Crystal  Symmetry  System  Method  Remark  Result
H/Si(100)-(2×1) (1 ML, one H per dimer atom)  -  F atom (in F2Si; bonded to Si; one of 2 alike) of reacted SiF2 (inserted into a surface Si-Si bond), at a coverage of 0.85/nm²  r2SCAN+rVV10  other products may be lower  bonded F–Si distance 1.60 Å; height h above the top non-H atom of the adsorbate-free slab 2.4 Å
dehydrated amorphous SiO2 with strained, exposed Si sites and 1.4 free OH/nm²  -  F atom (bonded to Si of the surface) of reacted WF6 (split into F5W (on O) and F (on Si)), at a coverage of 0.69/nm²  r2SCAN+rVV10  one small patch, and a learned potential made the glass; the surface is metastable, as it has a lower form; other products may be lower  length of the F-Si bond to the substrate 1.57 Å; height h above the top non-H atom of the adsorbate-free slab -0.1 Å
a-Si3N4 surface at coverages of 4.3 nm⁻² for NH2 and 4.3 nm⁻² for NH  -  F atom (bonded to Si of the surface) of reacted SiF4 (split into F3Si (on N) and F (on Si)), at a coverage of 0.86/nm²  r2SCAN+rVV10  one small patch, and a learned potential made the glass; the surface is metastable, as it has a lower form; other products may be lower  length of the F-Si bond to the substrate 1.62 Å; height h above the top non-H atom of the adsorbate-free slab -0.7 Å
4H-SiC  P63mc  F on C's site next to P on C's site, 4H polytype, charge +1, C1 symmetry  PBEsol at r2SCAN's lattice  -  bond length r(F–Si) in the defect centre 1.725 Å
bare NiSi(010), in the setting Pnma, whose b is the shortest axis  -  F atom (bonded to Si of the surface) of reacted WF6 (split into F5W (on Si) and F (on Si)), coverage 0.89 per nm²  r2SCAN+rVV10  the thin slab distorts; the surface is metastable, as it has a lower form; other products may be lower  length of the F-Si bond to the substrate 1.60 Å; height h above the top non-H atom of the adsorbate-free slab 1.5 Å
AlN(10-10) (clean surface)  -  F atom (bonded to Si; one of 2 alike) of intact adsorbed SiF4, at a coverage of 1.08/nm²  r2SCAN+rVV10  at best metastable, as a reacted form is lower  bonded F–Si distance 1.54 Å; height h above the top non-H atom of the adsorbate-free slab 2.9 Å
NiAl(110) (clean surface)  -  F atom (bonded to Si, and to Al of the surface; one of 2 alike) of intact adsorbed SiF4, at a coverage of 1.08/nm²  r2SCAN+rVV10  partly dissociated, with a bond stretched by over 18%  bonded F–Si distance 1.93 Å; length of the F-Al bond to the substrate 1.82 Å; height h above the top non-H atom of the adsorbate-free slab 2.0 Å
bare CoSi2(111), ending in a Si-Co-Si trilayer  -  F atom (bonded to Si of the surface) of reacted CF3 (split into CF2 (on Co and Si) and F (on Si)), coverage 0.91 per nm²  r2SCAN+rVV10  other products may be lower  length of the F-Si bond to the substrate 1.60 Å; height h above the top non-H atom of the adsorbate-free slab 1.5 Å
hafnium silicate (HfSiO4)  I4_1/amd  F incorporated on the O sublattice complexed with Si on the Hf site, charge state -1, C1 symmetry  r2SCAN  -  bond length r(F–Si) in the defect centre 1.614 Å; total magnetic moment (spin contribution) 0 μ_B
MgO(100) (clean surface)  -  F atom (bonded to Si, and to Mg of the surface; one of 4 alike) of intact adsorbed SiF4, at a coverage of 0.71/nm²  r2SCAN+rVV10  -  bonded F–Si distance 1.66 Å; length of the F-Mg bond to the substrate 2.18 Å; height h above the top non-H atom of the adsorbate-free slab 2.1 Å
Si0.5Ge0.5(100)-(2×1) with the dangling bond of every dimer atom saturated by one H  -  F atom (bonded to Si of the surface; one of 2 alike) of reacted SF6 (split into F4S (with no bond to the surface) and 2 × F (on Si)), at a coverage of 0.82/nm²  r2SCAN+rVV10  one random arrangement of the alloy; other products may be lower  length of the F-Si bond to the substrate 1.61 Å; height h above the top non-H atom of the adsorbate-free slab 0.5 Å